DFT results

r2SCAN gives orthorhombic AlCrTa in Imma, no. 74 an electrons per atom (filled shells, Ta 5d) of 4.0, a band centre from the Fermi level (filled shells, Ta 5d) of -1.80 eV, an electrons per atom (filled shells, Cr 3d) of 5.1, a band centre from the Fermi level (filled shells, Cr 3d) of -2.05 eV, an electrons per atom (filled shells, Al 3p) of 2.4 and a band centre from the Fermi level (filled shells, Al 3p) of -3.33 eV.